Calculated properties

PBEsol gives CoNiSi4 in R-3m, #166 (at 1.5 GPa) a mean density of states in a window of roughly ±0.2 eV centred on E_F of 0.177 states/eV per atom. PBEsol predicts that Fe2Mn in Fmmm, #69 (+1.5% shear strain between [001] and [100]) has a mean density of states in a window of roughly ±0.2 eV centred on E_F of 1.186 states/eV per atom, an average electron speed at the Fermi level of 2.922 10⁵ m/s, a degree of spin polarisation around E_F of 48.38 % and a largest local spin magnetic moment μ_spin of 2.181 μB.